Calculated properties

| compound | system | functional | remark | reverse activation barrier from the separately adsorbed products [eV] |
|---|---|---|---|---|
| decomposition of surface-bound CH3OH to surface-bound CH2OH and H on Mo(321) with 9.0 coadsorbed CO per nm² | supercell area of 1.11 nm² | optB88-vdW//rev-vdW-DF2 | the same calculation in rev-vdW-DF2 missed its lab check on clean surfaces' barriers; the layer rearranges into a higher form than its reference, and a lower one may exist; the layer has a lower arrangement that the search missed; the search may have missed a lower arrangement of the layer | 1.08 |
| reaction SiCl* → Cl* + Si* on Si-terminated NbSi2(10-12) precovered with 3.9 N per nm² | supercell area of 1.53 nm² | rev-vdW-DF2 | this method missed its lab check on clean surfaces' barriers; the surface itself rearranges; the layer rearranges into a lower form than its reference; the layer has a lower arrangement that the search missed; the search may have missed a lower arrangement of the layer | 0.40 |